Calculated properties

A neutral F interstitial in CaSrF4 (R-3m) (24-atom cell) was studied in PBEsol, where its net spin moment of the cell equals 1 μB and its largest spin moment on one atom equals 0.496 μB.
Within HSE06, a neutral O vacancy (Vac_O) (site 4 of 4) in Nb2WVO8 (Cmm2, #35) (24-atom cell) (remark: not the ground state) is found to have a net spin moment of the cell of 5.994 μB and a largest spin moment on one atom of 1.528 μB.
Within r2SCAN, Ta2W4C5N (Cm, #8) is found to have a density of states within about 0.4 eV of the Fermi level of 0.319 states/eV per atom and an energy of mixing from TaW2N3 and TaW2C3 in the Amm2 structure of -62.99 meV/atom.
epsilon-Ag3Sn(0 0 1) surface (Pmmn, #59) (5.3 Å film) was studied in PBE, where its density of states within about 0.2 eV of the Fermi level equals 0.393 states/eV per atom.